Simulation summary

crystal  case  theory  remark  initial-state In 1s binding-energy shift (relative to its element's mean in the defect-free film) [eV]  initial-state In 1s binding-energy shift (relative to the same atom without the defect) [eV]
amorphous InGaZnO4 of low density (5.24 g/cm³)  In atom (bonded to 5 O; 2.60 Å from the defect) at an O vacancy holding two H (charge 0; as two H on metals; the missing O was bonded to 2 Ga and 2 Zn; nearest metals Ga at 1.8 Å, Zn at 2.1 Å, Ga at 2.7 Å, Zn at 2.7 Å and Zn at 3.6 Å)  r²SCAN  not checked against measurements; a learned potential made the glass; includes a lasting rearrangement of the glass; with the core hole its sign may differ  -0.17  -0.27